Simulation summary

Formula; Symmetry; System; Method; Remark; Result
cubic Li-Ag compound Li3Ag; #225; -; r2SCAN; -; "DOS within ~0.2 eV of E_F 0.342 states/eV per atom; mean Fermi velocity ⟨v_F⟩ 8.283 10⁵ m/s"
monoclinic Co-Cu compound Co7Cu; #12; uniaxial [001] strain of -0.5%; vdW-DF-C09; -; "DOS within ~0.2 eV of E_F 1.115 states/eV per atom; spin polarization ratio near the Fermi energy -71.24 %; highest spin magnetic moment among all atomic sites 1.594 μB"
Se1 Ta4 Te1; -; sheet, +2.25% in-plane uniaxial strain perpendicular to the shortest lattice vector; PBE; -; "DOS within ~0.2 eV of E_F 0.737 states/eV per atom; strain energy per atom 3.883 meV atom⁻¹; σ_2D (uniaxial, tensile positive) 2.952 N/m"
beta-TiBr3; -; -; PBE; doubtful; "DOS within ~0.2 eV of E_F 0.634 states/eV per atom; spin polarization ratio near the Fermi energy 63.86 %"
AuAg3; P63/mmc; -; LDA (VWN); doubtful; DOS within ~0.2 eV of E_F 0.311 states/eV per atom
Ag3AlO3; R32; -; WC; -; DOS within ~0.2 eV of E_F 0.497 states/eV per atom
tetragonal WSi2; -; -2.4% (001) biaxial strain, out-of-plane dimension fixed; PBE; -; "DOS within ~0.2 eV of E_F 0.093 states/eV per atom; strain energy per atom 28.30 meV atom⁻¹; mean in-plane stress σ_∥ (positive = tensile) -14.52 GPa"
cubic magnesium gold nitride MgAuN; #216; -; PBEsol; -; "DOS within ~0.2 eV of E_F 0.277 states/eV per atom; mean Fermi velocity ⟨v_F⟩ 3.128 10⁵ m/s"